DFT results

[HSE06 ΔSCF on r²SCAN+rVV10 geometries] amorphous Al2O3 with 7.2 OH groups/nm², Ru atom (in a molecule with no bond to the surface; bonded to 7 C) of intact adsorbed tricarbonyl(1,3-cyclohexadiene)ruthenium, at a coverage of 0.90/nm² (remark: its lab check passed, but had no case like this; one small patch, and a learned potential made the glass; the surface is metastable, as it has a lower form; its calibration, in a metal, may not carry over; less sure for a transition metal in a compound): Ru 3d5/2 core-level binding energy (CLBE, from the surface's pre-adsorption vacuum level, aligned to one measured peak) = 287.10 eV
[PBEsol ΔSCF on r²SCAN+rVV10 geometries] surface-hydroxylated m-HfO2(-111) (2.3 OH_t and 2.3 OH_br per nm²), Ru atom (in a molecule with no bond to the surface; bonded to 10 C) of intact adsorbed Ru(EtCp)2, at a coverage of 0.76/nm² (remark: its lab check passed, but had no case like this; its calibration, in a metal, may not carry over; less sure for a transition metal in a compound): Ru 3d5/2 core-level binding energy (CLBE, from the surface's pre-adsorption vacuum level, aligned to one measured peak) = 285.08 eV
[r²SCAN ΔSCF on r²SCAN+rVV10 geometries] (2×2)-O/Ru(0001) (0.25 ML, hcp hollow), surface Ru atom (bonded to 9 Ru, and to C and O of the adsorbate; 1.2 Å below the adsorbate-free surface's top heavy atom; one of 3 alike) beside intact adsorbed Co(CO)3(NO), at a coverage of 0.99/nm² (remark: its lab check passed, but had no case like this): Ru 3d5/2 binding energy (referenced to the Fermi level, calibrated to one measured line) = 279.79 eV, Ru 3d5/2 core-level shift with respect to the substrate line = -0.20 eV, Ru 3d5/2 initial-state shift vs. the substrate line = -0.18 eV, Ru 3d5/2 core-level shift from the substrate line (final-state part only) = -0.02 eV
[r²SCAN ΔSCF on r²SCAN+rVV10 geometries] bare RuAl(110), surface Ru atom (bonded to H, 6 Al and 4 Ru, and to C and Pt of the adsorbate; 0.3 Å above the adsorbate-free surface's top heavy atom) beside intact adsorbed Pt(MeCp)Me3, coverage 1.00 per nm² (remark: its lab check passed, but had no case like this; partly dissociated, with a bond stretched by over 18%; its calibration, in a metal, may not carry over; at best metastable, as a reacted form is lower): Ru 3d5/2 binding energy (referenced to the Fermi level, calibrated to one measured line) = 279.02 eV
[RPBE ΔSCF on r²SCAN+rVV10 geometries] adsorbate-free Rh (111) facet, Ru atom (in C5H5Ru; bonded to 5 C, and to 3 Rh of the surface) of reacted RuCp2 (split into C5H5Ru (on Rh) and C5H5 (on Rh)), at a coverage of 1.01/nm² (remark: its lab check passed, but had no case like this; its calibration, in a metal, may not carry over; other products may be lower; less sure for a transition metal in a compound): Ru 3d5/2 binding energy (referenced to the Fermi level, calibrated to one measured line) = 279.69 eV